Computed values

1. orthorhombic dipotassium pentaselenide in No. 19: r2SCAN+rVV10 elastic modulus c44 7.2 GPa, elastic modulus c55 8.7 GPa, elastic modulus c66 9.0 GPa
2. triclinic C12H12BN8Tl in No. 2: r2SCAN+rVV10 B/G ratio 1.94, longitudinal acoustic velocity 3.16 km/s, shear sound velocity 1.75 km/s, mean sound speed 1.95 km/s, Debye temperature 267 K, theoretical minimum κ_L 0.79 W/m-K
3. tetragonal GdSb2O4Cl in No. 123: r2SCAN shifted to the HSE06 gap refractive index at 589 nm (E ⊥ c) 2.48, refractive index for 589 nm light polarised parallel to the c-axis 2.41
4. La3PtGa5O14 in P321: r²SCAN 4s-projected electron count per Ga site in the occupied bands 0.5, occupied Ga 4s band center relative to the valence band maximum -6.07 eV, 4p-projected electron count per Ga site in the occupied bands 0.7, occupied Ga 4p band center relative to the valence band maximum -3.96 eV, 2p-projected electron count per O site in the occupied bands 4.9, occupied O 2p band center relative to the valence band maximum -2.91 eV
5. C24H34N2O10 in P-1: r2SCAN+rVV10 2p-projected electron count per N site in the occupied bands 3.5, occupied N 2p band center relative to the valence band maximum -6.94 eV
6. CeNiP in P63/mmc: r²SCAN NN Ni–P separation 2.28 angstrom, NN Ce–P separation 3.02 angstrom, NN Ce–Ni separation 3.03 angstrom
7. Cs2NaSb in P63/mmc: r2SCAN+rVV10 electron effective mass in the ab plane 0.18 m₀, effective electron mass in the c direction 0.27 m₀
8. RbNp2F7 in Cmmm: HSE06 calculated electronic band gap 2.77 eV